Simulation summary

Nb₆CN₂ in P3̄1m, No. 162 (ordering with P3̄1m symmetry, 33% of pairs unlike) was studied in LAK (remark: doubtful: it includes the strain energy of another functional's geometry), where its ΔHf equals -0.9 eV per atom.

ordered W₀.₅Mo₀.₅Se₀.₂₅Te₁.₇₅ in Pm, No. 6 was studied in rVV10, where its ΔHf equals -0.1 eV per atom.

ordered ZrSi₀.₅Ge₀.₅ in Pmmm, No. 47 was studied in r2SCAN, where its ΔHf equals -0.6 eV per atom.

Na₅AgTe₃ in P6̄2m, No. 189 was studied in PBE (remark: doubtful: it includes the strain energy of another functional's geometry), where its ΔHf equals -0.7 eV per atom.

HfPtSe₄ in P2/m, No. 10 was studied in PBE+rVV10L (remark: doubtful: it includes the strain energy of another functional's geometry), where its ΔHf equals -0.8 eV per atom.

ScGaSi₂O₇ in C2, No. 5 was studied in PBEsol, where its ΔHf equals -2.8 eV per atom.

Within PBEsol, In2Ga3P5 in R3m is found to have a ΔHf of -0.3 eV per atom.

Within SevenNet-l3i5 (machine-learned potential), Fe₂Co₂Ni in R3m, No. 160 is found to have a ΔHf of 0.0 eV per atom.

Within rVV10, ordered SnS₀.₅Se₀.₅ in Amm2, No. 38 is found to have a ΔHf of -0.5 eV per atom.

Co₃Pd in P6̄m2, No. 187 was studied in PBEsol, where its ΔHf equals 0.1 eV per atom.

Al3GaN4 in Pm was studied in revPBE (remark: doubtful: it includes the strain energy of another functional's geometry), where its ΔHf equals -1.0 eV per atom.

CaFeF₅ in P2₁/c, No. 14 was studied in PBE+U, where its ΔHf equals -3.4 eV per atom.

Within r2SCAN, LaNi₃B₂ in P6/mmm, No. 191 is found to have a ΔHf of -0.3 eV per atom.

Within LDA, HfSiC₂ in P6̄m2, No. 187 is found to have a ΔHf of 0.4 eV per atom.

fluorite TiO₂ in Fm3̄m, No. 225 was studied in r2SCAN, where its ΔHf equals -3.1 eV per atom. In experiments on TiO2 (rutile, P42/mnm), the formation enthalpy is -944 kJ/mol (298 K).

Within PBEsol, ordered Ba₀.₅Sr₀.₅TiO₃ in Pmm2, No. 25 is found to have a ΔHf of -3.3 eV per atom.

Fe₃In₂ in R3̄m, No. 166 was studied in PBEsol (remark: doubtful: it includes the strain energy of another functional's geometry), where its ΔHf equals 0.1 eV per atom.

ordered In₀.₅Ga₀.₅P₀.₅Sb₀.₅ in R3m, No. 160 was studied in PBE, where its ΔHf equals -0.1 eV per atom.

Within r2SCAN+D3(BJ), ScHO₂ in R3̄m, No. 166 is found to have a ΔHf of -2.8 eV per atom. Measurements on ScHO2 (orthorhombic) find a formation enthalpy of -1093.3 kJ/mol (298 K).

Within PBE, ZnSnO2 in P4/nmm is found to have a ΔHf of -1.2 eV per atom.

HfO₂ in P4₂/nmc, No. 137 was studied in MACE-MPA-0+D3(BJ) (machine-learned potential), where its ΔHf equals -3.8 eV per atom. In the lab, HfO2 (phase not stated) shows a formation enthalpy of -266 kcal/mol (298 K).

Within PBE+U, Mn₆SbFeO₁₂ in Cm, No. 8 is found to have a ΔHf of -1.9 eV per atom.

Within PET-OMAD-S (machine-learned potential), ordered GeS₀.₂Te₀.₈ in I4/mmm, No. 139 is found to have a ΔHf of -0.1 eV per atom.

ScInN2 in P3m1 was studied in SevenNet-0 (machine-learned potential), where its ΔHf equals -0.8 eV per atom.

Within LDA, Cs6OBr4 in R-3c is found to have a ΔHf of -2.0 eV per atom.

Within PET-OMat-S (machine-learned potential), Li₂PbNP in P4/mmm, No. 123 is found to have a ΔHf of 0.0 eV per atom.

YSc₄AlN₆ in Cm, No. 8 was studied in AM05 (remark: doubtful: it includes the strain energy of another functional's geometry), where its ΔHf equals -2.0 eV per atom.

Within PET-MAD-S 1.6 (machine-learned potential), PtHg₃Se₃Te in P4/mmm, No. 123 is found to have a ΔHf of 0.0 eV per atom.

Within PET-OMat-S (machine-learned potential), NbMnB in P6̄2m, No. 189 is found to have a ΔHf of -0.6 eV per atom.

BaFe₂TiO₆ in R3, No. 146 was studied in SCAN (remark: doubtful: it includes the strain energy of another functional's geometry), where its ΔHf equals -2.5 eV per atom.

Co₂Ag₃Ru in P2/m, No. 10 was studied in LDA, where its ΔHf equals 0.5 eV per atom.

Hf2GeO6 in Immm was studied in SevenNet-0 (machine-learned potential), where its ΔHf equals -2.7 eV per atom.